DFT results

Crystal, Space group, System, Theory, Remark, Result
bare hexagonal La2O3(0001) surface, -, "F atom (bonded to C; one of 5 alike) of intact adsorbed hexafluoroacetylacetone (enol), areal coverage of 0.83 per square nanometer", r²SCAN on r²SCAN+rVV10 geometries, -, Bader charge of F (ground state) -0.67 e; range of the initial-state F 1s shifts over the like atoms (highest less lowest) 0.29 eV
"V_O complex with 2 N replacing 2 neighboring O, near the a-SiO2/a-InGaZnO4 interface", -, "6.4 Å deep in a-InGaZnO4, measured from interface 1", HSE06 hybrid DFT, one site in one model; this method missed its lab check, isotropic N-14 hyperfine coupling of the atom with the most spin (charge state +4) 19.5 MHz
(2×1)-reconstructed silicon (100) surface with one bromine atom bonded to each dimer atom, -, "one impact of a neutral 50 eV Ar atom, normal incidence at 0 K, aimed 0.1 Å off the highest Si, the path missing an Br 2.1 Å above the top by 0.77 Å and a top-level Si by 0.10 Å, z measured downward from the host's highest atom, negative above it", r²SCAN molecular dynamics, "one trajectory, not a mean", depth of the projectile (at 0.8 fs) -5.87 Å; depth of the projectile (at 5 fs) -5.22 Å; depth of the projectile (at 9.2 fs) -4.57 Å; depth of the projectile (at 13.5 fs) -3.92 Å; depth of the projectile (at 18.2 fs) -3.29 Å; depth of the projectile (at 20.7 fs) -3.06 Å
elementary step SiH2I2* → SiHI2* + H* on δ-phase Ni2Si(100) in the b < a < c axis setting (Ni termination) with I pre-adsorbed at 5.7 per nm², -, 1.05 nm² surface supercell, harmonic transition-state theory on optB88-vdW//rev-vdW-DF2, the same calculation in rev-vdW-DF2 missed its lab check on clean surfaces' barriers; an adsorbed state may be short-lived, log10 of the forward rate constant in s⁻¹ (200 °C) 10.6; log10 of the forward rate constant in s⁻¹ (300 °C) 11.0; log10 of the forward rate constant in s⁻¹ (400 °C) 11.4
amorphous HfO2 with 6.7 OH per nm², -, "Si atom (in SiH2; bonded to 2 H, and to 2 O of the surface) of reacted SiH2 (turned into H3OSi (with OH from the slab, on O)), coverage 0.84 per nm²", r²SCAN ΔSCF on r²SCAN+rVV10 geometries, "not checked against measurements; one small patch, and a learned potential made the glass; other products may be lower; less sure, as electrons probably drifted into a level that the hole pulls down", core-level Si 2p3/2 binding-energy shift (relative to Si bonded to 2 H in gaseous SiH2) -2.34 eV; final-state (screening) part of the Si 2p3/2 shift (relative to Si bonded to 2 H in gaseous SiH2) -1.91 eV
vapor-phase conversion of RhCl(CO)2 to Rh(CH3C(O)O)(CO)2 by protonolysis with CH3C(O)OH (byproduct HCl), -, -, r²SCAN-D4//ωB97X-D3(BJ), the same calculation in ωB97M-V missed its lab check on transition metals' reaction enthalpies, reaction enthalpy at 298 K -44.9 kJ/mol
β-Si3N4 (0001) facet functionalized with NH2 at 6.0/nm² and NH at 6.0/nm², -, "C atom (in a molecule with no bond to the surface; bonded to N and 2 C; C-N 1.35 Å, C-C 1.39 to 1.41 Å) of intact adsorbed benzotriazole, areal coverage of 0.67 per square nanometer", r²SCAN ΔSCF on r²SCAN+rVV10 geometries, "its lab check passed, but had no case like this", "core-level C 1s binding energy (from the vacuum level of the adsorbate-free surface, calibrated to one measured line) 290.02 eV"
outward B diffusion at the (100) facet of ferromagnetic Ni, -, "1.8 boron atoms per square nanometer, reaching the best surface site from the best buried site no deeper than 2.15 Å", r²SCAN+rVV10 on rescaled rev-vdW-DF2 geometries, not checked against measurements; a host atom moved far off its site, overall barrier (without zero-point energy) 0.66 eV
ferroelectric o-phase (Pca21) Hf0.5Zr0.5O2 (001) layer between two grounded V-terminated VN (111) contacts, -, "8 cation planes thick, ordered alloy, rock-salt VN strained to fit the film, abrupt single-domain model, polarization counted from cubic fluorite, polarized from bottom to top, with one O moved from the film's outermost layer into the electrode at the top interface, one per 79 Å², neutral cell", r²SCAN+rVV10, this method missed its lab check; an electrode reconstructed; the vacancy moved or changed its form; the defect may be spread over several sites; includes a change in the film far from the defect, energy to move that O into the electrode 1.31 eV
Ru2Al3, I4/mmm, "S trapped at a vacancy of Ru, S next to 4 Ru and 5 Al, one Al atom moved from its own site to a site of Ru", r2SCAN meta-GGA, not checked against measurements, "binding energy of interstitial S to the vacancy (positive if they attract, without zero-point energy) 3.28 eV; binding energy of interstitial S to the vacancy (positive if they attract, with zero-point energy) 3.30 eV"
"Si(CH2SiH3)(OH)2-NHSiH3 + OH⁻ + N(CH3)4⁺ reaction (aqueous, Si-N cleavage, SiCN cluster model)", -, "reactants plus 3 explicit H2O, preformed etchant complex conc. 1 M, associative mechanism", r²SCAN-D4/SMD//B3LYP-D4, this method missed its lab check, Gibbs energy of the product complex relative to the separated reactants (25 °C) -42.8 kJ/mol
4H-carborundum, -, "defect pair of a magnesium substitutional on silicon and a vanadium substitutional on silicon, 4H polytype, charge +1, spin 1, on the hexagonal site of Si and the quasi-cubic site of Si, about Cs symmetry, nucleus: V with 4 C at 1.82 to 1.97 Å, part of the defect, 3.82 Å from the atom with the most spin", HSE06 hybrid DFT, transition-metal guests' couplings missed their lab check, isotropic ⁵¹V hyperfine coupling a 2.40 MHz; axial ⁵¹V hyperfine coupling b (A∥ = a + 2b) 0.72 MHz